Compound  Symmetry  Case  Functional  Remark  Result
ordered Hf0.5Zr0.5NiGe2  P4mm  W_Zr defect, substituted fraction x = 1/4  DFT (PBEsol)  -  DOS within ~0.4 eV of EF 0.615 states/eV per atom
Hg3SSe2  Cc  (010) surface, 12.8 Å film  DFT-LDA  doubtful: it includes the strain energy of another functional's geometry  surface energy γ 0.34 J/m^2
Cu2ZnSnSe4  I-42m  Rh substituting for Sn, 1 in 4  r2SCAN meta-GGA  -  substitutional energy 1.38 eV
NaBeP  P-6m2  (11-20) surface, t_film = 9.1 Å  r2SCAN meta-GGA  -  VBM depth below vacuum 4.06 eV
Ga3Al3PSb5  Pmm2  Te_Sb defect (site 4 of 5), substituted fraction x = 1/10  HSE06 hybrid DFT  -  calculated widest gap in the density of states around EF 1.012 eV; calculated HOMO-LUMO gap 0.000 eV
Al2TeSe4  I4/m  Cl_Se defect, substituted fraction x = 1/16  DFT-LDA  doubtful: it includes the strain energy of another functional's geometry  substitutional energy 0.03 eV
LaIr2O6  P-31m  -  SOGGA  -  net magnetic moment μ 0.31 Bohr magnetons per atom
Pb2Sn3HgTe6  P-1  neutral Sn_Te defect (next to 2 Hg, 1 Pb and 3 Sn), 36-atom host supercell  r2SCAN meta-GGA  -  mean outward relaxation of the nearest neighbours around the defect -0.043 angstrom; maximum displacement of a host atom from its unrelaxed position 0.270 angstrom
ordered VMoSi3.5Ge0.5  Cm  -  rSCAN  doubtful: it includes the strain energy of another functional's geometry  formation energy per atom -0.37 eV atom⁻¹
CrB-type zirconium monosilicide  -  Hf_Zr defect, substituted fraction x = 1/12  r2SCAN meta-GGA  -  DOS within ~0.4 eV of EF 0.317 states/eV per atom
Ti3ZnAl  Cmcm  (001) surface, t_film = 7.8 Å  HSE12  -  DOS within ~0.2 eV of EF 0.654 states/eV per atom
NbRu2Li  Fm-3m  -  r2SCAN meta-GGA  -  atomic volume 14.0 Å³ per atom
Ru4IrCo5  P3m1  -  DFT (PBEsol)  -  DOS within ~0.4 eV of EF 1.018 states/eV per atom; spin polarization near EF -21.50 %; polycrystalline shear modulus in the Voigt-Reuss-Hill approximation 147.7 GPa; Hill Young's modulus EH 377.2 GPa; elastic stiffness coefficient c11 514.0 GPa; elastic stiffness coefficient c12 189.2 GPa
ZrTiAs  I4/mmm  (100) surface, t_film = 7.5 Å  MACE-MPA-0 (machine-learned potential)  -  surface energy γ 1.68 J/m^2
PbCd5S3Te3  Cm  neutral Va_Te defect (next to 2 Cd and 2 Pb), 36-atom supercell, referenced to the pure elements  r2SCAN+rVV10  -  E_form 1.13 eV
Ta6FeRu  C2/m  -  MACE-MPA-0 (machine-learned potential)  -  atomic volume 16.7 Å³ per atom
Co2In3AgCu4  Amm2  -  MACE-MPA-0 (machine-learned potential)  -  atomic volume 15.7 Å³ per atom
BaNbRhAs2  I-4m2  (100) surface, 6.1 Å film  r2SCAN meta-GGA  -  avg. NN distance rNN 2.659 angstrom; extent of the slab's atomic coordinates along the surface normal 4.349 angstrom; shortest nearest-neighbor distance 2.433 angstrom
ordered Sr0.5Ca0.5N2  C2  Eu_Sr defect, substituted fraction x = 1/4  DFT (PBEsol)  -  cell parameter a 6.381 angstrom; cell length b 3.990 angstrom; c-axis length 6.535 angstrom; mean dopant-site bond length (CN = 10) 2.612 angstrom; change in cell volume per atom -1.483 %
ordered In0.5Al0.5P0.25Sb0.75  P1  As_Sb defect (site 1 of 3), substituted fraction x = 1/12  HSE06 hybrid DFT  -  substitutional energy -0.33 eV
Mo2RhNi  Pmmm  (110) surface, t_film = 6.6 Å  r2SCAN meta-GGA  -  avg. NN distance rNN 2.564 angstrom; extent of the slab's atomic coordinates along the surface normal 4.354 angstrom; shortest nearest-neighbor distance 2.475 angstrom
Pd2Sn  P-62m  (10-10) surface, t_film = 19.2 Å  r2SCAN meta-GGA  -  DOS within ~0.2 eV of EF 0.296 states/eV per atom
MgVN2  R-3m  (10-10) surface, t_film = 5.0 Å  mBEEF  -  DOS within ~0.2 eV of EF 0.169 states/eV per atom; spin polarization near EF 29.28 %; maximum local spin moment 1.388 μ_B
InAl5N3As3  Cm  neutral As vacancy (site 1 of 3), 36-atom cell, from the pure elements  HSE06 hybrid DFT  doubtful: it includes the strain energy of another functional's geometry  E_form 2.21 eV